Fe10CoPd (space group P-1, No. 2) by HISS -> electronic density of states near the Fermi level (within about 0.4 eV) 0.275 states/eV per atom, spin polarization near E_F -27.21 %, maximum local spin moment 3.175 μB
C18H12N2Se2 (space group P-1, No. 2), pressurized to 4 GPa by r2SCAN+D3(BJ) -> electronic density of states near the Fermi level (within about 0.4 eV) 0.051 states/eV per atom
ordered W0.25Mo0.75O2 (space group Immm, No. 71) by r²SCAN -> electronic density of states near the Fermi level (within about 0.4 eV) 0.290 states/eV per atom
Au2Sn3Pb (space group Pn-3m, No. 224) by HSE06 (remark: doubtful) -> electronic density of states near the Fermi level (within about 0.4 eV) 0.517 states/eV per atom
Sc3Ti5N8 (space group R-3m, No. 166), +1% axial strain in the [1-100] direction by GGA-PBEsol -> electronic density of states near the Fermi level (within about 0.4 eV) 0.349 states/eV per atom, total energy per atom referenced to zero strain 1.301 meV atom⁻¹, uniaxial stress (+ tensile, − compressive) 4.372 GPa
CrTi2HfC2N2 (space group Cm), Cm order with 58% unlike pairs by r²SCAN -> electronic density of states near the Fermi level (within about 0.4 eV) 0.187 states/eV per atom, spin polarization near E_F -34.48 %, maximum local spin moment 2.576 μB, energy relative to the Cm ordering with 29% unlike pairs -13.79 meV atom⁻¹
Nb2VN3 (space group Cm, No. 8), -1.2% axial strain in the [100] direction by TPSS -> electronic density of states near the Fermi level (within about 0.4 eV) 0.287 states/eV per atom
Hf2NiCu3AlGa (space group P3m1, No. 156) by HSE06 -> electronic density of states near the Fermi level (within about 0.4 eV) 0.296 states/eV per atom
MnFe3Ni8 (space group Fmmm, No. 69), sheared by +4.5% between the [001] and [010] axes by GGA-PBEsol -> electronic density of states near the Fermi level (within about 0.4 eV) 1.038 states/eV per atom, spin polarization near E_F -27.10 %, maximum local spin moment 2.858 μB, total energy per atom referenced to zero strain 9.808 meV atom⁻¹, shear stress σ_s 6.508 GPa
Sc2Pt8P (space group P4/mmm, No. 123) by OFR2 -> electronic density of states near the Fermi level (within about 0.4 eV) 0.386 states/eV per atom
CuAu3Ag2In4Sn2 (space group Pmm2) by HSE06 (remark: doubtful: the k-mesh, or the interpolation on it, may be too coarse) -> electronic density of states near the Fermi level (within about 0.4 eV) 0.367 states/eV per atom
Ti2Ru2CoCuAl2 (space group I-4, No. 82) by r²SCAN -> electronic density of states near the Fermi level (within about 0.4 eV) 0.421 states/eV per atom, energy relative to the P-4m2 ordering with 100% unlike pairs -12.06 meV atom⁻¹
BaAgNiAl5 (space group C2/m), -0.75% uniaxial strain along [010] by LDA -> electronic density of states near the Fermi level (within about 0.4 eV) 0.327 states/eV per atom
Pu2InSi (space group P4/mmm, No. 123) by GGA-PBEsol (remark: not the ground state) -> electronic density of states near the Fermi level (within about 0.4 eV) 2.300 states/eV per atom, elastic modulus C11 105.9 GPa, elastic modulus C12 32.74 GPa, elastic modulus C13 67.84 GPa, elastic modulus C33 131.8 GPa, elastic modulus C44 71.96 GPa
ScCr2B6 (space group P6/mmm, No. 191) by GGA-PBEsol -> electronic density of states near the Fermi level (within about 0.4 eV) 0.527 states/eV per atom, spin polarization near E_F 41.06 %, G_VRH 208.7 GPa, modulus of elasticity (Hill average) 490.0 GPa, elastic modulus C11 579.3 GPa, elastic modulus C12 120.2 GPa
ordered NbW0.5Mo0.5Se4 (space group Pmm2, No. 25), +1.5% axial strain in the [100] direction by optB88-vdW -> electronic density of states near the Fermi level (within about 0.4 eV) 0.437 states/eV per atom, total energy per atom referenced to zero strain 1.999 meV atom⁻¹, uniaxial stress (+ tensile, − compressive) 1.883 GPa